First-principles data

Compound & Symmetry & System & Theory & Remark & Result \\
\hline
tetragonal Cr5V3 (110) surface & P4/mmm & 8.1 Å thin film & LDA & - & work function 4.68 eV \\
Hf6Fe5Ni & Immm & (001) surface, 6.6 Å film & mBEEF & doubtful & magnetic moment 0.42 μB/atom \\
rutile MoO2 (110) surface & - & 13.9 Å thin film & r2SCAN & - & surface formation energy 1.47 J/m² \\
tetragonal Ga4Mo2Zr & I4/mmm & - & r²SCAN-L & - & density of states N(E) averaged over approximately EF ± 0.4 eV 0.534 states/eV per atom \\
trigonal SnTiS2Se2 & P3m1 & P_{Se} (site 3 of 4), 1 in every 16 substituted & r²SCAN+D3(BJ) & - & energy of substitution 1.67 eV \\
tetragonal ordered TiPtCuIn0.5Al0.5 & P-4m2 & neutral Ti_{Al}, calculated in a cell of 32 atoms & r²SCAN+SOC & - & density of states N(E) averaged over approximately EF ± 0.4 eV 0.408 states/eV per atom \\
MgZn6O7 & R3 & neutral Zn vacancy (site 1 of 2), 28-atom cell, from the pure elements & vdW-DF2 & doubtful: it includes the strain energy of another functional's geometry & formation energy E_f 5.46 eV \\
trigonal Al6RuSi2 & P31m & neutral Vac_{Si}, calculated in a cell of 27 atoms & HSE06 & - & density of states N(E) averaged over approximately EF ± 0.4 eV 0.291 states/eV per atom \\